crystal & theory & remark & log10 of the high-pressure-limit rate constant in s⁻¹ at 200 °C & log10 of the high-pressure-limit rate constant in s⁻¹ at 300 °C & log10 of the high-pressure-limit rate constant in s⁻¹ at 400 °C \\
\hline
gas-phase reaction AlMe2(NHtBu) → AlMe2(NH2) + Me2C=CH2 & transition-state theory on ωB97M(2)//PBE0-D3(BJ) & not checked against measurements & -20.3 & -14.4 & -10.2 \\
gas-phase reaction In(vinyl)3 → InH(vinyl)2 + C2H2 & transition-state theory on PBE0-D3(BJ) & not checked against measurements & -10.7 & -6.3 & -3.1 \\
gas-phase reaction Hf(tBu)(OMe)3 → HfH(OMe)3 + Me2C=CH2 & transition-state theory on ωB97M-V//PBE0-D3(BJ) & not checked against measurements & -3.7 & -0.7 & 1.4 \\
gas-phase reaction B(vinyl)3 → BH(vinyl)2 + C2H2 & transition-state theory on CCSD(T)//PBE0-D3(BJ) & not checked against measurements & -8.7 & -4.6 & -1.7 \\
gas-phase reaction TaCl4(NiPr2) → TaCl4(NHiPr) + propene & transition-state theory on ωB97M(2)//PBE0-D3(BJ) & not checked against measurements & -7.3 & -3.5 & -0.9 \\
gas-phase reaction ZnH(vinyl) → Zn + C2H4 & transition-state theory on ωB97M(2)//PBE0-D3(BJ) & not checked against measurements & -23.0 & -16.5 & -12.0 \\
gas-phase reaction Ta(NtBu)(NMe2)3 → Ta(NtBu)H(NMe2)2 + MeN=CH2 & transition-state theory on r2SCAN-D4//PBE0-D3(BJ) & not checked against measurements; the saddle lies below the separated products & -7.2 & -3.6 & -1.1 \\
gas-phase reaction SnMe3(NiPr2) → SnHMe3 + iPrN=CMe2 & transition-state theory on ωB97M-V//PBE0-D3(BJ) & not checked against measurements & -13.3 & -8.7 & -5.4 \\
gas-phase reaction Hf(vinyl)(OMe)3 → HfH(OMe)3 + C2H2 & transition-state theory on ωB97M-V//PBE0-D3(BJ) & not checked against measurements & -9.3 & -5.3 & -2.5 \\
gas-phase reaction Mg(OiPr)2 → MgH(OiPr) + Me2CO & transition-state theory on CCSD(T)//PBE0-D3(BJ) & not checked against measurements; the saddle lies below the separated products & -0.7 & 1.8 & 3.7 \\
the gas-phase reaction In(OMe)3 → InH(OMe)2 + HCHO & transition-state theory on CCSD(T)//PBE0-D3(BJ) & not checked against measurements & -2.8 & 0.0 & 2.0 \\
gas-phase reaction SiEt(OMe)3 → SiH(OMe)3 + C2H4 & transition-state theory on PBE0-D3(BJ) & not checked against measurements & -25.4 & -18.8 & -14.1 \\
gas-phase reaction Ti(NEtMe)4 → Ti(NHMe)(NEtMe)3 + C2H4 & transition-state theory on PBE0-D3(BJ) & not checked against measurements & -16.7 & -11.5 & -7.8 \\
gas-phase reaction PH2(OtBu) → PH2(OH) + Me2C=CH2 & transition-state theory on r2SCAN-D4//PBE0-D3(BJ) & not checked against measurements & -6.6 & -2.9 & -0.3 \\
the gas-phase reaction Cd(NEtMe)2 → CdH(NEtMe) + MeN=CHMe & transition-state theory on ωB97M(2)//PBE0-D3(BJ) & not checked against measurements & -6.2 & -2.8 & -0.4 \\
gas-phase reaction ZrCl3(NEt2) → ZrHCl3 + EtN=CHMe & transition-state theory on PBE0-D3(BJ) & not checked against measurements; the saddle lies below the separated products & -6.2 & -2.8 & -0.3 \\
gas-phase reaction SeH(SMe) → Se + MeSH & transition-state theory on ωB97M(2)//PBE0-D3(BJ) & not checked against measurements; the saddle lies below the separated products; the products need a change of spin & -4.5 & -1.0 & 1.4 \\
gas-phase reaction BiH2(iPr) → BiH + C3H8 & transition-state theory on ωB97M-V//PBE0-D3(BJ) & not checked against measurements; the products need a change of spin & -2.9 & -0.1 & 2.0 \\
the gas-phase reaction Si(NEt2)4 → SiH(NEt2)3 + EtN=CHMe & transition-state theory on PBE0-D3(BJ) & not checked against measurements & -21.9 & -15.7 & -11.3 \\
gas-phase reaction SbH2F → SbH + HF & transition-state theory on r2SCAN-D4//PBE0-D3(BJ) & not checked against measurements; the products need a change of spin & -10.4 & -6.2 & -3.2 \\
gas-phase reaction Ga(vinyl)Cl2 → GaHCl2 + C2H2 & transition-state theory on ωB97M-V//PBE0-D3(BJ) & not checked against measurements & -15.0 & -10.0 & -6.5 \\
gas-phase reaction BMe2(NHEt) → BHMe2 + HN=CHMe & transition-state theory on r2SCAN-D4//PBE0-D3(BJ) & not checked against measurements; the saddle lies below the separated products & -11.8 & -7.5 & -4.4 \\
gas-phase reaction ZnMe(NHiPr) → ZnMe(NH2) + propene & transition-state theory on CCSD(T)//PBE0-D3(BJ) & not checked against measurements & -16.9 & -11.7 & -8.0 \\
gas-phase reaction GaCl2(NHEt) → GaHCl2 + HN=CHMe & transition-state theory on PBE0-D3(BJ) & not checked against measurements & -4.9 & -1.8 & 0.4 \\